| formula | system | theory | remark | result |
|---|---|---|---|---|
| amorphous-phase As₂Se₃ | one NH3 molecule, at one cell's bottleneck, centred 2.41 Å from the nearest atom of the undisturbed glass, closest contact H to Se 2.35 Å, at the transition state | r²SCAN+rVV10 | a learned potential made the glass; a lower path may be missing | highest harmonic eigenfrequency of the guest with the glass immobilised 3540 cm⁻¹; 2nd highest harmonic frequency of the guest (host atoms fixed) 3490 cm⁻¹; 3rd highest harmonic eigenfrequency of the guest with the glass immobilised 3340 cm⁻¹; 4th highest harmonic frequency of the guest (host atoms fixed) 1600 cm⁻¹; 5th highest harmonic frequency of the guest (host atoms fixed) 1580 cm⁻¹; 6th highest harmonic frequency of the guest (host atoms fixed) 1090 cm⁻¹ |
| Ti(OiPr)4 adsorbed on bare TiN(111), ending in Ti | coverage 0.68 per nm², intact | r²SCAN+rVV10 | may include a change of the slab's magnetic state; the slab's magnetism is unchecked; the slab's magnetism is probably much exaggerated; at best metastable, as a reacted form is lower in r2SCAN+rVV10 | surface deformation energy 0.25 eV; adsorbate distortion energy 3.28 eV; E_int between the deformed adsorbate and surface -7.74 eV; ΔEc,nl on adsorption (nonlocal dispersion term) -1.36 eV |